When a neutral N vacancy defect (next to 6 Zr) in trigonal ScZr2CN2 (P3m1, No. 156) (calculated in a cell of 24 atoms) is calculated with DFT (PBEsol), the density of states within about 0.4 eV of the Fermi level is 0.221 states/eV per atom.
When the (10-10) surface plane of hexagonal WN (tungsten mononitride) (P6_3mc, No. 186) (7.5 Å slab) is calculated with DFT (PBEsol), the density of states within about 0.4 eV of the Fermi level is 0.575 states/eV per atom.
When trigonal SnC (tin carbide) (P3m1, No. 156) is calculated with DFT-LDA, the density of states within about 0.4 eV of the Fermi level is 0.085 states/eV per atom.
We ran DFT (PBEsol) on trigonal Si2GeC (P3m1, No. 156) and found that its density of states within about 0.4 eV of the Fermi level is 0.219 states/eV per atom.
When tetragonal Fe2Pt3Ni3 (P4mm, No. 99) is calculated with vdW-DF-cx, the density of states within about 0.4 eV of the Fermi level is 1.026 states/eV per atom, the spin polarisation near the Fermi level is -49.36 % and the largest spin moment on one atom is 3.073 μB.
When a neutral Th vacancy (18-fold site) in Th2Ni17 (P63/mmc) (38-atom cell) is calculated with r2SCAN meta-GGA, the density of states within about 0.4 eV of the Fermi level is 1.100 states/eV per atom, the spin polarisation near the Fermi level is -66.87 %, the net spin moment of the cell is 17.83 μB and the largest spin moment on one atom is 0.734 μB.
When orthorhombic WNbO4 (Cmmm, No. 65) is calculated with r2SCAN meta-GGA, the density of states within about 0.4 eV of the Fermi level is 0.440 states/eV per atom.
When a neutral B interstitial in B2 ZnAg (calculated in a cell of 32 atoms) is calculated with r2SCAN meta-GGA, the density of states within about 0.4 eV of the Fermi level is 0.248 states/eV per atom.
We ran DFT (PBE) on cubic Ti6AlTlN2 (Fm-3m, No. 225) (remark: doubtful) and found that its density of states within about 0.4 eV of the Fermi level is 1.041 states/eV per atom.
When Si on the N site in trigonal InBNSb (P3m1, No. 156) ((0001) biaxial strain ε_∥ = -1.2% (ordered-cell indexing), 25% Si) is calculated with DFT (PBEsol), the density of states within about 0.4 eV of the Fermi level is 0.180 states/eV per atom.
We ran DFT (PBEsol) on the (110) surface plane of tetragonal MoB (molybdenum monoboride) (I4_1/amd, No. 141) (4.4 Å slab) and found that its density of states within about 0.4 eV of the Fermi level is 0.517 states/eV per atom.
We ran optB86b-vdW on Br substituting for Se in Cd2SSe (R-3m) (25% Br) (remark: doubtful) and found that its density of states within about 0.4 eV of the Fermi level is 0.095 states/eV per atom.
When Cl on the Se site in trigonal NbMoS3Se (P3m1, No. 156) (1/4 substitution) is calculated with GFN1-xTB (tight binding) (remark: doubtful: it relaxed to a cell whose proportions differ from the given one's by over 8%), the density of states within about 0.4 eV of the Fermi level is 0.419 states/eV per atom.
We ran optB88-vdW on WC-type HfS (P-6m2) and found that its density of states within about 0.4 eV of the Fermi level is 0.102 states/eV per atom.
When Bi on the Nb site in 1T-niobium diselenide (25% Bi doping) is calculated with rSCAN, the density of states within about 0.4 eV of the Fermi level is 0.399 states/eV per atom.
We ran DFT (PBEsol) on orthorhombic Ti2S3O (Amm2, No. 38) and found that its density of states within about 0.4 eV of the Fermi level is 0.170 states/eV per atom.
We ran DFT (PBEsol) on tetragonal SrPd2Ge2 (I4/mmm, No. 139) and found that its density of states within about 0.4 eV of the Fermi level is 0.543 states/eV per atom.
When Ag3Sb (Pmm2) is calculated with WC, the density of states within about 0.4 eV of the Fermi level is 0.304 states/eV per atom.
When Hf4CN3 (I4/mmm) is calculated with DFT (PBEsol), the density of states within about 0.4 eV of the Fermi level is 0.240 states/eV per atom.
We ran AM05 on ZrTiV2Si8 (C222) and found that its density of states within about 0.4 eV of the Fermi level is 0.337 states/eV per atom and its energy of mixing from TiVSi4 and ZrVSi4 in the F222 structure is 3.566 meV/atom.
We ran DFT (PBE) on Sb on the Ge site in trigonal LaAl2Ge2 (P-3m1, No. 164) (1/12 substitution) and found that its density of states within about 0.4 eV of the Fermi level is 0.384 states/eV per atom.
When Bi substituting for Te in PtTe (R-3m) (1 in 14) is calculated with r2SCAN+D3(BJ), the density of states within about 0.4 eV of the Fermi level is 0.429 states/eV per atom.
We ran DFT (PBE) on a neutral Ge antisite on the Sn site in tetragonal ordered Sn0.25Ge0.75 (P-4m2, No. 115) (calculated in a cell of 32 atoms) and found that its density of states within about 0.4 eV of the Fermi level is 0.076 states/eV per atom.
We ran r2SCAN meta-GGA on monoclinic VNbSe4 (P2_1/c, No. 14) and found that its density of states within about 0.4 eV of the Fermi level is 0.401 states/eV per atom, its spin polarisation near the Fermi level is 60.80 % and its largest spin moment on one atom is 1.653 μB.
We ran PBE+D3 on monoclinic ordered Ga2S1.5Te1.5 (Cm, No. 8) and found that its density of states within about 0.4 eV of the Fermi level is 0.263 states/eV per atom.
We ran r2SCAN meta-GGA on orthorhombic CoCuGe2 (Pmn2_1, No. 31) and found that its density of states within about 0.4 eV of the Fermi level is 0.397 states/eV per atom.
We ran DFT (PBE) on B on the N site (next to 4 Nb and 2 Ta) in orthorhombic ordered Ta0.5Nb0.5N (Imm2, No. 44) (5% B doping) (remark: doubtful) and found that its density of states within about 0.4 eV of the Fermi level is 0.222 states/eV per atom.
When rhombohedral BaSr4Al9 (R-3m, No. 166) is calculated with PBE+D3, the density of states within about 0.4 eV of the Fermi level is 0.484 states/eV per atom.
We ran r2SCAN+rVV10 on a neutral S vacancy defect (site 3 of 8) in triclinic NbWMo2S8 (P1, No. 1) (calculated in a cell of 24 atoms) and found that its density of states within about 0.4 eV of the Fermi level is 0.273 states/eV per atom.
When a neutral Al vacancy defect (next to 6 Al and 4 Pt) in trigonal Pt2CuAl6 (P-3m1, No. 164) (calculated in a cell of 36 atoms) is calculated with r2SCAN meta-GGA, the density of states within about 0.4 eV of the Fermi level is 0.339 states/eV per atom.
We ran r2SCAN+rVV10 on hexagonal MnB2 (manganese diboride) (P6/mmm, No. 191) (remark: not the ground state) and found that its density of states within about 0.4 eV of the Fermi level is 0.410 states/eV per atom, its spin polarisation near the Fermi level is 37.68 % and its largest spin moment on one atom is 2.744 μB. In experiments on it, the ordered moment is 2.6 μB (for Mn, 77 K).
We ran AM05 on tetragonal V2H (divanadium hydride) (I4_1/amd, No. 141) and found that its density of states within about 0.4 eV of the Fermi level is 0.678 states/eV per atom.